Simulation summary

r2SCAN+rVV10 gives the etch step (*Ge)2Ge(OH)2 + H2O(g) + H2O(g) → (*Ge)Ge(OH)3 + *GeH + H2O(g) (H2O breaking the Ge-Ge back bond, with a second H2O as the proton's relay; once the site has reacted with 1 H2O) on Si0.5Ge0.5(100) 2×1 with a single H bonded to each dimer atom (periodic surface cell, 1.22 nm² in area) (remark: one random arrangement of the alloy) a minimum possible magnitude of the TS imaginary frequency of 840 cm-1.
r2SCAN+rVV10 predicts that the reaction O-Si(nPr)(OMe)2* + H2O → O-Si(nPr)(OH)(OMe)* + MeOH (co-reactant's ligand exchange; following O-H* + Si(nPr)(OMe)3 → O-Si(nPr)(OMe)2* + MeOH; the grafted Si is bonded to one O of the surface) on a-SiO2 with 4.1 OH/nm² (slab model with a 1.45 nm² lateral cell) (remark: one patch of a glass that a learned potential made) has a lower bound on ν_imag at the transition state of 375 cm-1.
r2SCAN+rVV10 gives the reaction N-H* + HfCp2Cl2 → N-Hf(C5H5)2Cl* + HCl (HfCp2Cl2 = dichlorobis(cyclopentadienyl)hafnium) on AlN(0001) with every outermost Al atom capped, 75% by NH2 and 25% by NH3 (1.00 nm² of surface per supercell) (remark: the polar slab has an unscreened field) a lower bound on ν_imag of the transition state of 1094 cm-1 and a zero-point energy difference between the transition state and the separated reactants of -0.14 eV.
r2SCAN+rVV10 gives the reaction N-Zr(NMe2)3* + NH3 → N-Zr(NH2)(NMe2)2* + HNMe2 (co-reactant's ligand exchange; following N-H* + Zr(NMe2)4 → N-Zr(NMe2)3* + HNMe2; the grafted Zr is bonded to one NH and one NH2 of the surface) on β-Si3N4 (0001) surface with NH2 and NH densities of 6.0 and 6.0 nm⁻², respectively (slab model with a 1.50 nm² lateral cell) (remark: the saddle covers only part of the step) a lower bound on ν_imag at the transition state of 791 cm-1.
r2SCAN+rVV10 gives the etch step (*Ge)2GeF2 + HF(g) → (*Ge)GeF3 + *GeH (HF breaking the Ge-Ge back bond; once the site has reacted with 1 F2) on fluorine-terminated germanium (111) with one Ge-F bond per top-layer atom (simulation box with 1.25 nm² in-plane area) (remark: an adsorbed atom starts beneath the surface; other bonds change too; so low a frequency is only rough) a lower bound on the magnitude of the TS imaginary frequency of 89 cm-1.
r2SCAN+rVV10 predicts that the reaction GeCl2(g) + Cl* → GeCl3* (insertion in a surface bond) at a surface Si atom on Cl-Si(111) surface (simulation box cross-sectional area: 1.15 nm2) (remark: so low a frequency is only rough) has a lower bound on the magnitude of the TS imaginary frequency of 127 cm-1.
r2SCAN+rVV10 predicts that the etch step *Hf + *OH + HF(g) + HF(g) → *Hf-F + HF(g) + H2O(g) (HF turning OH into H2O, with a second HF as the proton's relay) on hydroxylated m-HfO2(-111) with 2.3 terminal and 2.3 bridging OH plus 2.3 H2O per nm² (periodic surface cell, 1.31 nm² in area) (remark: the saddle covers only a later part of the step) has a minimum possible magnitude of the TS imaginary frequency of 133 cm-1.
r2SCAN+rVV10 predicts that the reaction Ga(CH3)3(g) → Ga(CH3)2* + CH3* (dissociative adsorption; Ga(CH3)2 goes to the P atom and CH3 to the In atom) at two bonded surface atoms (bare In and bare P) on clean InP(110) (1.47 nm² cell) (remark: so low a frequency is only rough) has a lower bound on the magnitude of the TS imaginary frequency of 23 cm-1.